r²SCAN run on Ti2Ga3Al (I-4m2) finished: E_f = -0.48 eV per atom
r2SCAN+rVV10 run on Li2SrBr4 (C2/m) finished: E_f = -1.98 eV per atom
r²SCAN run on SbB3O6 (C2) finished: E_f = -2.29 eV per atom
r²SCAN run on Ta5Ge3 (I4/mcm) finished: E_f = -0.40 eV per atom
r²SCAN run on CaPtCd (Pnma) finished: E_f = -0.80 eV per atom
GGA-PBEsol run on Ti2Bi (I4/mmm) finished: E_f = -0.19 eV per atom
r²SCAN run on HfTi2Sb (P42/mmc) finished: E_f = -0.35 eV per atom
r²SCAN run on LiScO2 (I41/amd) finished: E_f = -3.25 eV per atom
r2SCAN+rVV10 run on PbTe3 (P4/mmm) finished: E_f = -0.18 eV per atom
r²SCAN run on YCoGe2 (Cmcm) finished: E_f = -0.61 eV per atom
r²SCAN run on CsTbCdSe3 (Cmcm) finished: E_f = -1.62 eV per atom
HSE06 run on Cu2TiSe3 (C2/m) finished: E_f = -0.79 eV per atom
r²SCAN run on Nd2Co2Al (Immm) finished: E_f = -0.16 eV per atom
HSEsol run on Ag2HgSnTeS3 (Cm) finished: E_f = -0.28 eV per atom
r²SCAN run on La2ReO5 (I4/m) finished: E_f = -3.07 eV per atom
r²SCAN run on Lu3Sb5O12 (I-43m) finished: E_f = -2.38 eV per atom
r²SCAN run on Ba2TmCu3O7 (Pmmm) finished: E_f = -2.08 eV per atom
r²SCAN run on MgZrBi (P4/nmm) finished: E_f = -0.44 eV per atom
r2SCAN+rVV10 run on Mo9NiSi6 (Cm) finished: E_f = -0.36 eV per atom
r²SCAN run on BaPd4Bi2 (I4/mcm) finished: E_f = -0.51 eV per atom
r²SCAN run on RaCu2O2 (I41/amd) finished: E_f = -1.42 eV per atom
r²SCAN run on Sc3InO (Pm-3m) finished: E_f = -1.61 eV per atom
r²SCAN run on SrHfP2 (R-3m) finished: E_f = -1.40 eV per atom
r²SCAN run on bcc Ca finished: E_f = 0.02 eV per atom
r²SCAN run on CaCu3Zn2 (Cmmm) finished: E_f = -0.20 eV per atom
r²SCAN run on Mo2Si (I4/mcm) finished: E_f = -0.32 eV per atom
HSE06 run on GeSiTe3 (P-31m) finished: E_f = -0.07 eV per atom
r2SCAN+rVV10 run on V8O (P-1) finished: E_f = -0.54 eV per atom
r²SCAN run on SrPr3Ir2Ge6 (P6/mmm) finished: E_f = -0.83 eV per atom
r²SCAN run on Ca2AgTaO6 (P21/m) finished: E_f = -2.50 eV per atom
r²SCAN run on Y6Se2S (P21/c) finished: E_f = -1.33 eV per atom
r²SCAN run on W3Al2Si4 (C2) finished: E_f = -0.27 eV per atom